First-principles data

## GaSb, neutral antisite Ga on the Sb sublattice, 32-atom cell
LDA results
calculated gap between filled and empty levels: 0.000 eV

## cubic Laves phase Au₂Pb
optB86b-vdW results
calculated gap between filled and empty levels: 0.000 eV

## InAlP2 [P-4m2], neutral P vacancy (next to 4 Al), 32-atom cell
LDA results
calculated gap between filled and empty levels: 0.000 eV

## Hf₂TiS₃Se₃ [P3m1, No. 156]
PBE+D3(BJ) results
calculated gap between filled and empty levels: 0.079 eV

## InGa₄Al₂Sb₇ [Cm, No. 8]
PBE results
calculated gap between filled and empty levels: 0.000 eV

## ordered HgSe₀.₂₅S₀.₇₅ [P4̄3m, No. 215], Bi atom occupying a S lattice site, 1 in 12
optB88-vdW results
calculated gap between filled and empty levels: 0.000 eV

## HfMoAs₄ [Cm, No. 8]
PBEsol results
calculated gap between filled and empty levels: 0.048 eV

## SnPtS2Se2 [P3m1]
PBEsol results
calculated gap between filled and empty levels: 0.137 eV

## ordered In₀.₅Ga₀.₅N [R3m, No. 160]
PBE results
calculated gap between filled and empty levels: 0.113 eV

## MgV2O6 [Amm2], N substituting for O (1-fold site), 1 in 24
LDA results
calculated gap between filled and empty levels: 0.022 eV

## LiNiVO4 [Cmcm], Hg substituting for Li, 1 in 4
PBE results
calculated gap between filled and empty levels: 0.000 eV

## Pb2Sn4S3Se3 [Pm], neutral Pb vacancy (next to 5 S and 1 Se), 24-atom cell
PBE results
calculated gap between filled and empty levels: 0.207 eV

## SnC [P6₃mc, No. 186], N atom occupying a C lattice site (site 2 of 2), 25% N
LDA results
calculated gap between filled and empty levels: 0.000 eV

## GaAlS₃ [P1̄, No. 2], neutral antisite S on the Al sublattice, 30-atom cell
HSE06+D3(BJ) results
calculated gap between filled and empty levels: 1.081 eV
net spin moment of the cell: 1 μB
largest spin moment on one atom: 0.283 μB

## Na2NiO2 [Immm], neutral Ni vacancy, 35-atom cell
HSEsol results
calculated gap between filled and empty levels: 1.582 eV
net spin moment of the cell: 2 μB
largest spin moment on one atom: 0.770 μB

## In2TeSe [P1], As substituting for Se (site 3 of 4), 1 in 8
PBE+D3(BJ) results
calculated gap between filled and empty levels: 0.000 eV

## HgPbO₃ [R3̄c, No. 167], N atom occupying an O lattice site, 16.7% N
LDA results
calculated gap between filled and empty levels: 0.000 eV

## AuCuO [Cmme, No. 67], neutral antisite Au on the Cu sublattice, 24-atom cell
TPSS results
calculated gap between filled and empty levels: 0.184 eV

## CoAl2O4 [Fd-3m], neutral Al vacancy, 28-atom cell
AM05 results
calculated gap between filled and empty levels: 0.000 eV

## MnCr₂O₄ [I4₁md, No. 109], Pd atom occupying a Cr lattice site, 1 in 8
LDA results
calculated gap between filled and empty levels: 0.059 eV

## CuPt-ordered GaP₀.₅As₀.₅, neutral native As interstitial, 28-atom cell
PBE results
calculated gap between filled and empty levels: 0.000 eV

## Mg₂Zn₂S₃Se [P3m1, No. 156], Sb atom occupying a Se lattice site, under +1.6% of biaxial strain in the (0001) plane (on the ordered crystal's own axes), 1 in 4
HSE06 results
calculated gap between filled and empty levels: 0.000 eV

## ordered W₀.₅Mo₀.₅O₃ [P4mm, No. 99], Cr atom occupying a Mo lattice site, 1 in 4
PBEsol results
calculated gap between filled and empty levels: 0.016 eV

## In₃Ga₃As₅Sb [P3m1, No. 156], neutral antisite Sb on the Ga sublattice (site 1 of 3), 48-atom cell
LDA results
calculated gap between filled and empty levels: 0.000 eV